* an O vacancy with added F near the interface of amorphous SiO2 on amorphous InGaZnO4 (model 2), 6.6 Å into the amorphous InGaZnO4 from interface 1: HSE06 (remark: one site in one model; not checked against measurements) binding energy (positive if bound) relative to interstitial F 7.0 Å into the amorphous InGaZnO4, Fermi level at the CBM of amorphous InGaZnO4 2.14 eV